Calculated properties

We ran RPBE//rev-vdW-DF2 on Si-terminated hexagonal MoSi2(10-11) with adsorbed O2 (remark: the same calculation in rev-vdW-DF2 missed its lab check) and found that its adsorption energy (negative if bound) is -2.22 eV and its formation energy (against H2O(g) and H2(g)) is 2.51 eV.
We ran DFT-LDA on yttrium-doped Hf0.5Zr0.5O2, antipolar orthorhombic phase (Pbca), 6.25% of cation sites doped, 1.56% of oxygen sites vacant as compensation (clamped to the polar phase's (111) plane at -3% biaxial strain, in its own lowest orientation, one quasi-random Hf15Zr15Y2O63 cell) (remark: not checked against measurements) and found that its shortest edge of the pseudocubic cell is 4.933 Å, its middle edge of the pseudocubic cell is 4.991 Å and its longest edge of the pseudocubic cell is 5.145 Å.
When a freestanding HfO2 membrane with (100) faces and 6 cation layers, derived from the polar oIII polymorph (Pca2_1) (polar axis c, 1×2 cell, bare, doped with 2 Al for Hf and 1 O vacancy per 51 Å² cell, dopants in the outermost cation layer) is calculated with r2SCAN+rVV10 (remark: not checked against measurements; the doped film is only metastable), the solution energy (taking up corundum and giving off monoclinic HfO2) is -0.009 eV per Al and the change on doping in the vacuum-level step (face near the dopants minus far face) is 0.45 eV.
We ran B2GP-PLYP-D3(BJ)//ωB97X-D3(BJ) on gaseous Rh(hfac)(C2H4) (name: (ethylene)(hexafluoroacetylacetonato)rhodium) and found that its electronic energy of the triplet relative to the singlet is 0.40 eV.
We ran a mean-field microkinetic model on RPBE//rev-vdW-DF2 (worse than guessing on published processes) on thermal ALD of Ru on Ru(0001) from Ru(cymene)(chd), then O2, then CH3OH (doses: 10 Pa for 2 s then 100 Pa for 10 s then 100 Pa for 10 s, with 5 s purges, chd: 1,3-cyclohexadiene, cymene: p-cymene) (remark: this model missed its lab check; the model has no sink for the precursor's carbon, so any that stays limits growth; etching; that may be false, as this functional puts deposition too far uphill; etching may be this functional's error) and found that its net Ru growth per cycle (400 °C) is -1.1 atoms/nm².
We ran ωB97M(2)//PBE0-D3(BJ) on the gas-phase reaction Al(C2H5)2(MeCp) → AlH(C2H5)(MeCp) + C2H4 (remark: the same calculation in ωB97M-V missed its lab check on main-group barriers) and found that its activation enthalpy at 298 K (one step) is 165.0 kJ/mol.
When the Σ7 (321)[-111] symmetric tilt grain boundary in CsCl-type RuAl is calculated with r2SCAN meta-GGA, the shortest Al-Al distance is 2.70 Å, the shortest Al-Ru distance is 2.43 Å and the shortest Ru-Ru distance is 2.59 Å.
We ran r2SCAN-D4/SMD//B3LYP-D4 with no outer waters on the aqueous conversion of [RuF2(OH)3(H2O)]⁻ (octahedral, triplet) to [RuF2(OH)3]⁻ (trigonal bipyramidal, singlet) (balanced by liquid water) (remark: not checked against measurements) and found that its standard Gibbs energy change at 25 °C is 35.5 kJ/mol.
We ran r2SCAN-D4//ωB97X-D3(BJ) on the gas-phase dissociative electron attachment e⁻ + Y(EtCp)2 → Y(EtCp) + EtCp⁻ (remark: not checked against measurements; a ground state's spin is unsure) and found that its thermochemical threshold energy at 0 K is 2.78 eV.
When missing O atom with S added, near the boundary of amorphous Al2O3 on amorphous InGa3Zn2O8 (0.3 Å into the amorphous InGa3Zn2O8 from interface 1) is calculated with HSE06 hybrid DFT (remark: one site in one model; includes a wider rearrangement of the stack; not checked against measurements), the binding energy (positive if bound) relative to a free S atom (charge +1 before and after) is 2.43 eV.
When [MnCl2(H2O)4] dissolved in water (octahedral, sextet) is calculated with B3LYP-D4/C-PCM with 12 explicit outer waters, the mean bond length from Mn to Cl is 2.619 Å, the mean bond length from Mn to water is 2.220 Å, the number of hydrogen bonds donated to the outer waters is 8 and the number of hydrogen bonds accepted from the outer waters is 9.
We ran r2SCAN meta-GGA on an O atom (neighbours In at 2.08 Å (which has 4 O), In at 2.09 Å (6 O), Ga at 2.21 Å (6 O), In at 2.60 Å (7 O); 3.53 Å from the defect) at an O vacancy (charge +1; the missing O was bonded to 2 In and 2 Ga; nearest metals In at 1.8 Å, Ga at 2.0 Å, In at 2.3 Å, Ga at 2.8 Å and Ga at 3.4 Å) in amorphous oxide of In and Ga in the atomic ratio 2:1 (remark: not checked against measurements; a learned potential made the glass; it may ionize in a larger cell; this form is never the stable one in HSE06) and found that its isotropic ¹⁷O hyperfine coupling is -18.6 MHz, its principal ¹⁷O hyperfine value (smallest in size) is -10.4 MHz, its principal ¹⁷O hyperfine value (middle in size) is -10.7 MHz and its principal ¹⁷O hyperfine value (largest in size) is -34.5 MHz.
We ran DD-PBE0 on interstitial H in amorphous InGaZnO4 of low density (5.24 g/cm³) (mean over samples) (remark: a learned potential made the glass; not checked against measurements) and found that its transition level below conduction band (+1/-1, between each charge's most stable site, counting only the hydride at -1) is -0.15 eV.
We ran rev-vdW-DF2//r2SCAN+rVV10 on the reaction O-H* + GaMe3 → O-GaMe2* + CH4 (first ligand exchange) on hydroxylated m-ZrO2(-111) with 4.5 bridging OH groups per nm² (1.33 nm² cell) (remark: not checked against measurements) and found that its adsorption energy before reaction (negative if bound) is -1.05 eV, its reaction energy (from the separated reactants to the separated products) is -0.89 eV, its reaction energy (from the separated reactants to the separated products, at the best site found) is -1.73 eV, its reaction energy (from the separated reactants to the adsorbed products, before desorption) is -1.08 eV and its desorption energy of the gaseous product is 0.19 eV.
We ran transition-state theory on PBEsol on a single Rh adatom at a B step (with a triangular microfacet), with Mn in every second site of its edge, of Rh(111) (remark: the same calculation in r2SCAN+rVV10 missed its lab check on barriers; the adatom is metastable, as it's lower once it enters or rearranges the surface; the added element's arrangement is assumed) and found that its rate per path of descending the step by a hop (25 °C) is 0.69 s⁻¹, its rate per path of descending the step by a hop (100 °C) is 220 s⁻¹, its rate per path of descending the step by a hop (250 °C) is 160000 s⁻¹ and its rate per path of descending the step by a hop (400 °C) is 6.3e+06 s⁻¹.
When substitutional copper on an nickel site in a-Ni50Zr50 (mean over sites) is calculated with RPBE on r2SCAN geometries (remark: not checked against measurements; a learned potential made the glass; only 2 sites gave a value), the substitution energy (against bulk Cu and bulk Ni) is 0.69 eV.
When the second intermediate in the aqueous cleavage of the Si-Si bond of Si(OH)-Si across the dimer of a nine-atom cage cut from Si(100) and capped with H (a cluster model of silicon) by HF2⁻ (3 further explicit waters, etchant at 1 mol/L, associative path; at this point: with the bond broken and a new group on the center) is calculated with B3LYP-D4/C-PCM, the Si-Si distance (bond to the leaving group) is 4.048 Å, the Si-F distance (new bond) is 1.639 Å and the angle between the new bond and the bond to the leaving group is 153 degrees.
We ran ωB97M-V//ωB97X-D3(BJ) on the SiH3⁺ + Al + 2e⁻ fragmentation channel of gas-phase Al(SiH3) under electron ionization (remark: not checked against measurements) and found that its thermochemical threshold energy at 0 K is 10.44 eV.
We ran transition-state theory on RPBE with r2SCAN+rVV10's prefactor on a single Ru adatom on Cu(100) with a quarter monolayer of I (remark: not checked against measurements; the added element's arrangement is assumed) and found that its rate per path of hopping in the easiest direction (25 °C) is 2.0 s⁻¹, its rate per path of hopping in the easiest direction (100 °C) is 590 s⁻¹, its rate per path of hopping in the easiest direction (250 °C) is 380000 s⁻¹ and its rate per path of hopping in the easiest direction (400 °C) is 1.4e+07 s⁻¹.
When polar orthorhombic (Pca21) Hf0.5Zr0.5O2 with Ba on 3.12% of the cation sites and compensating vacancies on 1.56% of the O sites (stress-free, one quasi-random Zr16Hf15BaO63 cell, uniform polarization reversal through the tetragonal structure) is calculated with r2SCAN+rVV10 (remark: this method missed its lab check; real films switch at far lower fields), the intrinsic coercive field from the path's steepest slope (forward) is 12.2 MV/cm and the intrinsic coercive field from the path's steepest slope (backward) is 5.3 MV/cm.
When the reaction Mo(PhEt)2 → C16H19Mo* + H* (by C-H scission; Mo(PhEt)2 = bis(ethylbenzene)molybdenum) at a full inhibitor layer of ethanol (bound by EtOH → C2H5O* + ½ H2; 6.7 per nm²) on bare W(110) (1.48 nm² cell, gas at 10 Pa) is calculated with transition-state theory on optB88-vdW//r2SCAN+rVV10 (remark: not checked against measurements; an unconfirmed saddle; with estimated vibrations), the Arrhenius activation energy of the reaction from the adsorbed state (250 °C) is 2.30 eV, the log10 of the rate constant of the reaction from the adsorbed state in s⁻¹ (250 °C) is -10.5, the log10 of the reverse rate constant in s⁻¹ (250 °C) is 4.8 and the log10 of the reaction probability per collision (250 °C) is -20.9.
We ran rev-vdW-DF2//r2SCAN+rVV10 on the reaction Cu(CH3)* + Cl* + CH4(g) → Cu(CH3)2* + HCl(g) at a top Cu atom (originally bonded to 4 Cl) on CuCl2(001) (1.67 nm² cell) (remark: not checked against measurements; a lower magnetic state may exist; a state may be metastable; an electron also moves, which the equation doesn't show; its electronic state is in doubt) and found that its reaction energy of the ligand's uptake is 1.32 eV.
When the reaction Si-H* + AlMe3 → Si-AlMe2* + CH4 (ligand exchange on a hydrogen-ended surface) on Si(100) (2×1) surface with two H per dimer, one on each dimer atom (1.18 nm² cell) is calculated with transition-state theory on r2SCAN+rVV10 (remark: not checked against measurements), the log10 of the rate of crossing the barrier in s⁻¹ (from the gas at 1 Torr, per free site, 100 °C) is -6.4, the log10 of the rate of crossing the barrier in s⁻¹ (from the gas at 1 Torr, per free site, 200 °C) is -5.0, the log10 of the rate of crossing the barrier in s⁻¹ (from the gas at 1 Torr, per free site, 300 °C) is -4.1, the log10 of the rate of crossing the barrier in s⁻¹ (from the gas at 1 Torr, per free site, 400 °C) is -3.4, the log10 of the rate constant of crossing the barrier in s⁻¹ (from the adsorbed state, 100 °C) is 0.2 and the log10 of the rate constant of crossing the barrier in s⁻¹ (from the adsorbed state, 200 °C) is 2.8.
When wurtzite-type AlN with boron substituted on 8.33% and yttrium on 8.33% of the cation sites (stress-free, one quasi-random Al40B4Y4N48 cell) is calculated with DFT-LDA, the static permittivity perpendicular to c (at fixed strain) is 9.57 and the static permittivity along c (at fixed strain) is 11.22.
We ran B2GP-PLYP-D3(BJ)//ωB97X-D3(BJ) on the gas-phase dissociative ionization e⁻ + InMe2(SiH3) → InMe(SiH3) + CH3⁺ + 2 e⁻ (remark: not checked against measurements) and found that its thermochemical threshold energy at 0 K is 12.36 eV.
When Al-terminated θ-CuAl2(001) with one Cu atom 3.5 Å below the surface replaced by In is calculated with BEEF-vdW on rescaled rev-vdW-DF2 geometries (remark: the same calculation in rev-vdW-DF2 missed its lab check on pure metals), the substitution energy (In taken from gaseous InH3 minus 3/2 H2, Cu returned to solid Cu) is 0.00 eV.
We ran r2SCAN-D4/SMD//B3LYP-D4 on aqueous acid attack by H3O⁺ on cluster-modeled SiO2 (Si(OH)3-OSiF3) with hydrolytic Si-O bond rupture (3 further explicit waters, etchant at 1 mol/L, associative path) (remark: this method missed its lab check; probably too high, as the hydronium must stay beside the bond) and found that its Gibbs energy of the reactant complex relative to the separated reactants (25 °C) is 24.5 kJ/mol, its Gibbs energy of the first transition state relative to the separated reactants (Si-O forms, 25 °C) is 61.6 kJ/mol, its Gibbs energy of the intermediate relative to the separated reactants (adduct, 25 °C) is 59.3 kJ/mol, its Gibbs energy of the second transition state relative to the separated reactants (Si-O breaks and H transfer, 25 °C) is 75.1 kJ/mol and its Gibbs energy of the product complex relative to the separated reactants (25 °C) is 41.0 kJ/mol.
We ran a collision-limit estimate on ωB97M(2)//PBE0-D3(BJ) on the gas-phase reaction B(iPr)3 → B(iPr)2 + iPr (remark: not checked against measurements) and found that its log10 of an upper bound on the high-pressure rate constant in s⁻¹ (200 °C) is -23.6, its log10 of an upper bound on the high-pressure rate constant in s⁻¹ (300 °C) is -15.8 and its log10 of an upper bound on the high-pressure rate constant in s⁻¹ (400 °C) is -10.3.
When a 3-layer stack of WSe2 in AbA BaB AbA stacking (sites lettered from the bottom, anions in capitals) is calculated with rev-vdW-DF2 with spin-orbit coupling (remark: not checked against measurements), the share of the conduction band minimum on layer 2 from the bottom is 64 % and the share of the conduction band minimum on layer 3 from the bottom is 18 %.
When the removal of one surface atom as GeCl2(g) on Ge(100)-p(2×2) + 3.1 HCl/nm², adsorbed on the bare buckled-dimer surface (1.28 nm² cell) is calculated with rev-vdW-DF2//r2SCAN+rVV10 (remark: not checked against measurements; an upper bound; its electronic state is in doubt), the removal energy (at the easiest site found, with any ligands taken from the surface) is 3.63 eV.
When the gas-phase reaction e + CF3COOH → OH⁺ + CF3CO + 2e (parent molecule: trifluoroacetic acid) is calculated with ωB97M-V//ωB97X-D3(BJ), the thermochemical threshold energy at 0 K is 17.65 eV.
When N incorporated on the O sublattice (N_{O}) in c-indium sesquioxide (charge 0, spin 1/2, about C1 symmetry, nucleus: O with 4 In at 2.17 to 2.21 Å, 2.84 Å from the atom with the most spin) is calculated with HSE06 hybrid DFT, the net p spin on the atom (in its PAW sphere) is 0.031 electrons.